compound & case & theory & remark & result \\
\hline
amorphous SiO$_2$ surface with 4.1 OH groups per nm² & band of the antisymmetric C-H stretch of CH3 bonded to N (the 2nd highest in wavenumber of 3 such; one mode per cell) at the reacting site after the step O-H* + O-Hf(C5H5)(NMe2)2* → (O)2Hf(C5H5)(NMe2)* + HNMe2 (earlier: HfCp(NMe2)3 binds at O-H and loses NMe2 as HNMe2), slab model with a cell area of 1.5 nm² & r2SCAN+rVV10 & not checked against measurements; one small patch, and a learned potential made the glass; the product may have lower forms & integrated IR absorption intensity per cell, polarised along the surface normal 5.0 km/mol \\
clean Si(111)-2×2 with adatoms & band of the umbrella of SnH3 bonded to Si (one mode per cell) at the reacting site after the step SnH4(g) → SnH3* + H* (at an adatom and the nearest rest atom (bare Si and bare Si)), slab model with a cell area of 1.5 nm² & r2SCAN+rVV10 & not checked against measurements; this method's intensities are noisy on Si and Ge, and weak ones by twofold or more; the product may have lower forms & integrated IR absorption intensity per cell, polarised along the surface normal 100 km/mol \\
β-Si3N4(0001) with 6.0 NH2 and 6.0 NH per nm² & band of the scissor of NH2 bonded to Si (5 modes per cell) at the reacting site before the step N-H* + Hf(NEtMe)4 → N-Hf(NEtMe)3* + HNEtMe, 1.5 nm² cell & PBEsol & not checked against measurements & integrated IR absorption intensity per cell, polarised along the surface normal 150 km/mol \\
hydroxyl-covered (0001) face of alpha-Al$_2$O$_3$ with 15.3 bridged OH groups/nm² & band of the C-C stretch of CH3 bonded to C (one mode per cell) at the reacting site after the step O-H* + Hf(MeCp)2Me(OMe) → O-Hf(MeCp)2(OMe)* + CH4, slab model with a cell area of 1.4 nm² & PBEsol & not checked against measurements; the product may have lower forms; rough, from few k-points & IR band intensity per simulation cell (sum over both field directions parallel to the surface) 6.6 km/mol \\